Formula & Theory & Remark & Energy splitting to the next level [meV] \\
\hline
GaAs:Ge ([Ge] = 1.3×10¹⁴ cm⁻³, ε = +0.315%) & effective-mass theory with HSE06 parameters and dopant level & the next with an even envelope & 13.7 \\
GaAs:Zn ([Zn] = 2×10¹³ cm⁻³, ε = +0.55%) & VASP (r2SCAN) & the next with an even envelope & 16.3 \\
+0.6% strained InP with Hg doping of 2 × 10¹⁶ cm⁻³ & VASP (r2SCAN) & the next with an even envelope & 29.1 \\
GaAs:Si ([Si] = 4×10¹⁴ cm⁻³, ε = +0.15%) & VASP (r2SCAN) & the next with an even envelope & 6.14 \\
silicon under +0.35% strain with boron impurities at a concentration of 1×10¹⁶/cm³ & VASP (PBEsol) & the next with an even envelope & 23.6 \\
InP with 1×10¹³ cm⁻³ Cd at +0.5% strain & VASP (PBEsol) & the next with an even envelope & 20.6 \\
Si with 1×10¹³ cm⁻³ As at +0.08% strain & VASP (r2SCAN) & the next with an even envelope & 8.52 \\
+0.32%-strained Si with [Ga] = 4 × 10¹⁴ cm⁻³ & VASP (r2SCAN) & the next with an even envelope & 23.6 \\
GaAs with 6×10¹⁵ cm⁻³ Be & VASP (PBEsol) & the next with an even envelope & 0 \\
InP with 9×10¹⁴ cm⁻³ Zn at +0.36% strain & VASP (r2SCAN) & the next with an even envelope & 16.6 \\
GaP with 1×10¹³ cm⁻³ Mg at +0.42% strain & effective-mass theory with HSE06 parameters and dopant level & the next with an even envelope & 24.2 \\
GaP:Zn ([Zn] = 1×10¹⁷ cm⁻³, ε = +0.165%) & effective-mass theory with HSE06 parameters and dopant level & the next with an even envelope & 8.97 \\
GaAs with 1.3×10¹⁴ cm⁻³ Cd at +0.315% strain & effective-mass theory with HSE06 parameters and dopant level & the next with an even envelope & 13.6 \\
−0.1%-strained Si with [Sb] = 7.5 × 10¹⁴ cm⁻³ & effective-mass theory with HSE06 parameters and dopant level & the next with an even envelope & 5.98 \\
+0.6% strained GaAs with Hg doping of 2 × 10¹⁶ cm⁻³ & VASP (r2SCAN) & the next with an even envelope & 24.7 \\
InP with 4×10¹³ cm⁻³ C at +0.6% strain & VASP (PBEsol) & the next with an even envelope & 24.1 \\